First-principles data

Q: What does PBE+U give for Eu2CrC2 (Pnma)?
A: The net magnetization is 2.67 μB per atom.

Q: What does PBE give for Co4Ga13P4 (F-43m)?
A: The net magnetization is 0.00 μB per atom.

Task: estimate the PW91 result for CaCo2PAs (I4mm).
Answer: net magnetization 0.22 μB per atom

Q: What does WC give for Sr2HfMnO6 (P4/mmm) (remark: not the ground state)?
A: The net magnetization is 0.30 μB per atom.

Task: estimate the PBE result for Mo3Cr3C4 (Amm2).
Answer: net magnetization 0.00 μB per atom

Q: What does BLYP give for Co3Pt2Cu3 (P-4m2) (uniaxial strain ε = +0.75% along [001])?
A: The net magnetization is 0.73 μB per atom.

Q: What does PBE give for Mg2FeIr5C2 (P4/mbm)?
A: The net magnetization is 0.34 μB per atom.

Task: estimate the r2SCAN0 result for Na2H4NiSe2O10 (P-1) (+2% biaxial strain in the (100) plane, other dimensions held).
Answer: net magnetization 0.11 μB per atom

Task: estimate the LDA result for CoPdPt2Ni4 (Pmmm) (remark: doubtful).
Answer: net magnetization 0.59 μB per atom

Task: estimate the PBE result for Ba2CaOsO6 (Fm-3m) (at 3 GPa).
Answer: net magnetization 0.19 μB per atom

Q: What does r²SCAN give for Ca2CoSn2O7 (P-421m)?
A: The net magnetization is 0.00 μB per atom.

Q: What does revTPSS give for Mn2CuZn (P4/mmm) (remark: not the ground state)?
A: The net magnetization is 1.83 μB per atom.

Q: What does r²SCAN give for Co2Cu2Al (Imm2) (uniaxial strain ε = -1.5% along [100])?
A: The net magnetization is 0.60 μB per atom.

Task: estimate the LDA result for vanadium disulfide (VS2) (Pnnm).
Answer: net magnetization 0.23 μB per atom

Task: estimate the r²SCAN result for CaMnInF7 (C2/c).
Answer: net magnetization 0.50 μB per atom

Q: What does PBEsol give for 4H-strontium manganite (remark: not the ground state)?
A: The net magnetization is 0.60 μB per atom.

Task: estimate the r²SCAN result for NaMn3Fe2O8 (R3m).
Answer: net magnetization 0.85 μB per atom

Q: What does r²SCAN give for Sr3Ti4V2O15 (P1)?
A: The net magnetization is 0.08 μB per atom.

When unstrained Ni (Fm-3m) is measured, the saturation moment per atom is 0.616 μB (extrapolated to 0 K).
Task: estimate the rSCAN result for hcp Ni (P63/mmc) (-1.5% biaxial strain in the (0001) plane).
Answer: net magnetization 0.67 μB per atom

Q: What does PBEsol give for Na2NiCl4 (I41/amd)?
A: The net magnetization is 0.29 μB per atom.

Q: What does r²SCAN give for NiWO4 (P2/c) (+1.5% biaxial strain in the (001) plane, other dimensions held)?
A: The net magnetization is 0.33 μB per atom.

Q: What does PBE give for FeCoGa2 (P4/mmm)?
A: The net magnetization is 0.09 μB per atom.

Q: What does PBE+U give for CaGdPtSi3 (Fmmm)?
A: The net magnetization is 0.00 μB per atom.

Q: What does PBEsol give for Co3NiCu3Ag (P-6m2)?
A: The net magnetization is 0.67 μB per atom.

Q: What does PBE+U give for CoNiZn8O10 (Cm)?
A: The net magnetization is 0.05 μB per atom.

Task: estimate the r²SCAN result for AgPrH2 (P-3m1) (under 1.5 GPa pressure).
Answer: net magnetization 0.52 μB per atom

Q: What does optB88-vdW give for Cu2CoSiS4 (I-42m) (+1.6% biaxial strain in the (001) plane)?
A: The net magnetization is 0.00 μB per atom.

Task: estimate the RPBE result for NaLaFeTaO6 (F-43m).
Answer: net magnetization 0.10 μB per atom

Task: estimate the PBEsol result for LiSr3IrO6 (R-3c) (biaxially strained by -0.5% in the (0001) plane).
Answer: net magnetization 0.18 μB per atom

Q: What does r²SCAN give for La3TiAl2O9 (Cmmm) (biaxially strained by +1.6% in the (001) plane)?
A: The net magnetization is 0.07 μB per atom.

Q: What does PBE+U give for CaMn2F10 (C2)?
A: The net magnetization is 0.46 μB per atom.

Task: estimate the PBEsol result for SrFe2ZrO6 (R32).
Answer: net magnetization 0.60 μB per atom